Calculated properties

Calculations on the 10 non-hydroxyl O atoms (those within 4 Å of the defect) at interstitial H (charge -1; as a hydroxyl; nearest metals Ga at 2.5 Å, In at 2.6 Å, In at 2.9 Å, Ga at 2.9 Å and In at 3.0 Å) in InGaZnO4 in a low-density amorphous state at 5.24 g/cm³ with DFT-r2SCAN (remark: not checked against measurements; a learned potential made the glass; metals trap two of the electrons, and in HSE06 such forms are almost never as stable as charge +1; includes a lasting rearrangement of the glass; without the cell's charged background, about 0.2 eV higher per unit of positive charge) yield an average initial-state O 1s core-level binding energy shift relative to the same atoms in the defect-free structure of -0.08 eV.